1. CsNdTe4 (P4/nbm, #125), face: (0 0 1): a learned potential, on slabs that it relaxed and DFT didn't average surface energy of the equilibrium crystal shape from slabs relaxed with a machine-learned potential rather than DFT 0.42 J m-2, Wulff area fraction of the main facet family from slabs relaxed with a machine-learning potential but not with DFT 37 %, flatness of the Wulff polyhedron based on surface slabs relaxed only with a machine-learned force field 1.26, equilibrium morphology elongation (slabs optimised with an ML potential, not with DFT) 1, sphericity Ψ of the Wulff construction from slabs optimized with a machine-learned interatomic potential and not with DFT 0.91, Wulff area fraction of {001} from slabs relaxed with a machine-learned potential and not with DFT 26 %
2. ordered Na0.5Li1.5Se (P-4m2, #115): r²SCAN+U ΔSCF estimate, scaled to measurement estimated lowest Eu²⁺ 4f→5d absorption energy 2.42 eV
3. LaIr2Ga2 (P4/nmm, #129): PBE net magnetization 0.0 Bohr magnetons per atom
4. ZrTi2Ga (Cmcm, #63): r²SCAN ΔH_f -0.4 eV/atom
5. ThPt (Cmcm): PBE theoretical bandgap 0.0 eV; vs experiment: band gap = 0 eV (B_f, a metal, no gap)
6. aluminum-doped 4H-SiC with a doping concentration of 10^20.24 cm⁻³, annealed at 1200 °C after growth at 1700 °C, an anion share of 1 and a hydrogen pressure of 10^−1 bar: r²SCAN (remark: hydrogen from H2 or its compound with the anion, whichever gives it the lower chemical potential) log₁₀ of the hole density in cm⁻³ 19.87, log10 of the number of compensating elementary charges per cm³ 15.79, dopant chemical potential relative to saturation 0.0556 eV
7. InTiSeBr5 (Pc): r²SCAN+rVV10 net magnetization 0.0 Bohr magnetons per atom
8. TiNb6S8(100) surface (P2/m, #10): RPBE RPBE-calculated hydrogen adsorption energy ΔE_H* -0.23 eV